[rev-vdW-DF2] CH2CC(ads) → CHCC(ads) + H(ads) on Si-terminated TaSi2(10-12) (remark: this method missed its lab check): activation energy (Ea) relative to the adsorbed reactant state = 0.70 eV
[RPBE//rev-vdW-DF2] splitting of surface-bound RuO(Me-amd) into RuO and Me-amd adsorbates on the (10-15) face of ruthenium, Me-amd: N,N'-dimethylacetamidinate (remark: the barrier may be too low, as DFT didn't follow the whole path): activation energy (Ea) relative to the adsorbed reactant state = 0.76 eV
[r2SCAN+rVV10//rev-vdW-DF2] CH3NH2* → CH3NH* + H* on N/Ti-terminated TiN(100) (remark: the same calculation in rev-vdW-DF2 missed its lab check): activation energy (Ea) relative to the adsorbed reactant state = 1.10 eV, transition-state energy referenced to the vapour-phase reactant = -0.02 eV
[RPBE//rev-vdW-DF2] surface reaction CH3C(CH2)N_ads → CH3C(CH)N_ads + H_ads on single-crystal Mo(111): activation energy (Ea) relative to the adsorbed reactant state = 0.31 eV
[optB88-vdW//rev-vdW-DF2] CH3C(O)CC(CH3)O* → CH3CCC(CH3)O* + O* on Al/Ni-terminated NiAl(110) (remark: the same calculation in rev-vdW-DF2 missed its lab check): activation energy (Ea) relative to the adsorbed reactant state = 0.68 eV
[optB88-vdW//rev-vdW-DF2] fragmentation of surface-bound Ir(cyclo[C(CH2)CHCHCHCH])(chd) into Ir(chd) and cyclo[C(CH2)CHCHCHCH] adsorbates on iridium (211), chd: 1,3-cyclohexadiene (remark: the same calculation in rev-vdW-DF2 missed its lab check; a pose with a barely broken bond is lower; an earlier saddle may be higher): activation energy (Ea) relative to the adsorbed reactant state = 0.12 eV
[r2SCAN+rVV10//rev-vdW-DF2] reaction C2H4* → 2 CH2* on Al-terminated θ-CuAl2(001) (remark: the same calculation in rev-vdW-DF2 missed its lab check; the surface itself rearranges): activation energy (Ea) relative to the adsorbed reactant state = 1.89 eV, transition-state energy referenced to the vapour-phase reactant = 0.45 eV
[RPBE//rev-vdW-DF2] the reaction CH3CH(CH3)OH* → CH3CH(CH3)O* + H* on Rh(111) precovered with 9.9 CO per nm², 1.01 nm² cell (remark: the reactant is unbound in this method, so this means little): activation energy (Ea) relative to the adsorbed reactant state = 1.69 eV
[optB88-vdW//rev-vdW-DF2] elementary step CH3C(CH)(CH3)NH2* + * → CH3C(CH)CH3* + NH2* on Cu(111) (remark: the same calculation in rev-vdW-DF2 missed its lab check): activation energy (Ea) relative to the adsorbed reactant state = 1.11 eV
[RPBE//rev-vdW-DF2] the reaction SiBrI3* → SiBrI2* + I* on Si-terminated C54-TiSi2(111) (remark: the reactant is unbound in this method, so this means little): activation energy (Ea) relative to the adsorbed reactant state = 0.27 eV
[RPBE//rev-vdW-DF2] Ir(CH2CHCH2)(CO)3(ads) → Ir(CH2CHCH2)(CO)2(ads) + CO(ads) on mixed-terminated (Al/Ir) IrAl(110): activation energy (Ea) relative to the adsorbed reactant state = 0.48 eV, transition-state energy referenced to the vapour-phase reactant = -1.21 eV
[RPBE//rev-vdW-DF2] CH3CCHC(CH3)O* → CH3CCHC(CH2)O* + H* on Co/Si-terminated CoSi(100): activation energy (Ea) relative to the adsorbed reactant state = 0.60 eV